GaInLa2Te5 (space group #36) / r2SCAN+rVV10 / formation energy -1.15 eV/atom